Calculated properties

imidazole adsorbed on TiN(111), with a full layer of O in the places of the next N, molecularly adsorbed at 1.08 per nm²
functional: vdW-DF2
remark: an idealized termination; a bond of the surface opens
length of the shortest adsorbate-to-surface N-Ti bond: 2.15 angstrom